When interstitial Ir diffusion in TaSi2 (tantalum disilicide) (P6_222) is calculated with r2SCAN, the local magnetic moment on Ir in the transition state is 0 Bohr magnetons, the V_rel (saddle point) is 21.6 Å^3, the d_min(Ir-Si) at the TS is 2.21 Å and the d_min(Ir-Ta) at the TS is 2.61 Å.